r²SCAN+D3 run on HfAu3 (Pmmn, no. 59) finished: ΔH_f = -0.52 eV atom⁻¹
r²SCAN+D3 run on aluminium iodide (P2_1/c, no. 14) finished: ΔH_f = -0.74 eV atom⁻¹; vs measured: formation enthalpy -72.8 kcal/mol (298 K)
revPBE run on Zr3Al (Pm-3m, no. 221) finished: ΔH_f = -0.29 eV atom⁻¹
vdW-DF3-opt2 run on rocksalt holmium mononitride finished: ΔH_f = -1.97 eV atom⁻¹; vs measured: formation enthalpy -356 kJ/mol (rock salt)
GGA-PBE run on danburite (CaSi2B2O8) finished: ΔH_f = -2.75 eV atom⁻¹
r²SCAN0 run on barium hydride (Pnma, no. 62) finished: ΔH_f = -0.69 eV atom⁻¹; vs measured: formation enthalpy -40.8 kcal/mol (298 K)
HSE run on K2CuIn3Se6 (C2/c, no. 15) finished: ΔH_f = -0.90 eV atom⁻¹
r²SCAN+rVV10 run on alpha-MoO3 (Pnma) finished: ΔH_f = -2.07 eV atom⁻¹; vs measured: formation enthalpy -744.6 kJ/mol (298 K)